{"compound": "amorphous In-Ga-Zn oxide (In:Ga:Zn = 3:2:1)", "system": "In atom (bonded to 5 O at 2.09 to 2.17 Å), defect-free, quenched sample 7", "method": "r2SCAN with semicore states", "remark": "such values missed their lab check, which had only other elements; a learned potential made the glass", "¹¹⁵In quadrupole coupling C_Q (eQV_zz/h) [MHz]": 323}
{"compound": "indium zinc oxide (amorphous, 5 In per 1 Zn)", "system": "In atom (bonded to 5 O; 3.12 Å from the defect) at interstitial H (charge -1; as H on metal; nearest metals In at 1.8 Å, In at 2.3 Å, In at 2.5 Å, In at 3.1 Å and In at 3.1 Å)", "method": "LAK on r2SCAN geometries", "remark": "such values missed their lab check, which had only other elements; a learned potential made the glass; usually not the lowest form at this charge; includes a lasting rearrangement of the glass", "¹¹⁵In quadrupole coupling C_Q (eQV_zz/h) [MHz]": 162}
{"compound": "indium zinc oxide (amorphous, 2 In per 1 Zn)", "system": "In atom (bonded to 6 O; 2.87 Å from the defect) at interstitial H (charge -1; as a hydroxyl; nearest metals Zn at 2.5 Å, In at 2.5 Å, Zn at 2.5 Å, In at 2.9 Å and Zn at 3.1 Å)", "method": "LAK on r2SCAN geometries", "remark": "such values missed their lab check, which had only other elements; a learned potential made the glass; it may ionize in a larger cell; metals trap two of the electrons, and in HSE06 such forms are almost never as stable as charge +1", "¹¹⁵In quadrupole coupling C_Q (eQV_zz/h) [MHz]": -217}
{"compound": "indium gallium oxide (amorphous, 2 In per 1 Ga)", "system": "In atom (bonded to 7 O; 3.20 Å from the defect) at interstitial H (charge +1; as a hydroxyl; nearest metals In at 2.3 Å, In at 2.6 Å, In at 2.7 Å, In at 2.7 Å and Ga at 3.0 Å)", "method": "HSE06 on r2SCAN geometries", "remark": "such values missed their lab check, which had only other elements; a learned potential made the glass", "¹¹⁵In quadrupole coupling C_Q (eQV_zz/h) [MHz]": -172}